Calculated properties

NiRuTiW [Pmmm, orthorhombic] / SCAN / density of states within about 0.2 eV of the Fermi level 0.832 states/eV per atom / mean Fermi velocity 4.497 10⁵ m/s
GaPd$_{2}$Sc$_{3}$ [P4/mmm, tetragonal] / r²SCAN+rVV10 (remark: doubtful: the average over energy may be far from the value at the Fermi level itself, and can even change the other way) / density of states within about 0.2 eV of the Fermi level 0.582 states/eV per atom